Crystal; System; Method; Remark; Electronic adsorption energy ΔE_ads, exothermic negative [eV]
trimethylsiloxy-functionalized α-cristobalite SiO2(101) (2.4 OSiMe3 and 2.4 OH per nm²) with adsorbed CF3COOH; coverage 0.61 per nm², intact; RPBE-D3//r2SCAN+rVV10; "not checked against measurements; distant slab atoms move, so it may depend on the cell's size; one of several forms of this termination; at best metastable, as a reacted form is lower in r2SCAN+rVV10"; -0.65